Simulation summary

| Crystal | Space group | Case | Functional | Result |
|---|---|---|---|---|
| Bi₂SeTe₂ | R3̄m, No. 166 | under biaxial strain of -1.5% in the (0001) plane | LDA | E_strain 3.305 meV per atom; mean in-plane normal stress in the tension-positive convention -1.150 GPa |
| NbTi₉ | P6̄m2, No. 187 | +3% uniaxial deformation along [0001], cell otherwise fixed | GFN1-xTB (tight binding) | E_strain 11.90 meV per atom; tension-positive uniaxial stress 6.368 GPa |
| AsGa₈P₇ | F4̄3m, No. 216 | under biaxial strain of +0.75% in the (111) plane | PET-OMat-S (machine-learned potential) | E_strain 1.256 meV per atom; mean in-plane normal stress in the tension-positive convention 1.253 GPa |
| NbTi2Si6 | C222 | -0.75% uniaxial strain along [010] | PET-OMAD-S (machine-learned potential) | E_strain 0.664 meV per atom; tension-positive uniaxial stress -2.030 GPa |
| hexagonal GaN | - | uniaxial strain ε = -0.5% along [112̄0] | PET-OMat-S+D3(BJ) (machine-learned potential) | E_strain 0.258 meV per atom; tension-positive uniaxial stress -1.473 GPa |
| MgCdSn2Se4 | Cmmm | -1.6% uniaxial strain along [001] | SevenNet-l3i5 (machine-learned potential) | E_strain 1.071 meV per atom; tension-positive uniaxial stress -0.857 GPa |
| Al₃N₇Sc₄ | R3̄m, No. 166 | under biaxial strain of -1.5% in the (0001) plane | PET-MAD-S 1.6 (machine-learned potential) | E_strain 7.895 meV per atom; mean in-plane normal stress in the tension-positive convention -8.695 GPa |
| SSeW | - | 2D form, biaxial strain ε∥ = +0.8% | GFN1-xTB (tight binding) | E_strain 1.577 meV per atom; avg. in-plane σ2D (tension > 0) 1.013 N/m |
| orthorhombic tridymite (SiO2) | C2221 | -1.2% biaxial strain in the (001) plane | non-SCC DFTB (tight binding) | E_strain 0.903 meV per atom; mean in-plane normal stress in the tension-positive convention -0.868 GPa |
| CN₃Ti₄ | Cmmm, No. 65 | under biaxial strain of +1% in the (001) plane | CHGNet 0.3.0 (machine-learned potential) | E_strain 2.063 meV per atom; mean in-plane normal stress in the tension-positive convention 3.419 GPa |
| FeMnNi₃Pd₃ | P4̄m2, No. 115 | under biaxial strain of -1% in the (001) plane | PET-OMat-S (machine-learned potential) | E_strain 1.772 meV per atom; mean in-plane normal stress in the tension-positive convention -2.233 GPa |
| wurtzite CuI | P6₃mc, No. 186 | uniaxial strain ε = +2% along [0001] | AM05 | E_strain 1.897 meV per atom |